Calculated properties

triclinic CaMgMo2N6 (No. 1), (010) biaxial strain, ε = +2% | vdW-DF | directional harmonic mean hole mass ⟨1/m_h*⟩⁻¹ 0.949 m_0
hexagonal SrAgAl (No. 189) | DFT-HSE06 | theoretical energy band gap 0.00 eV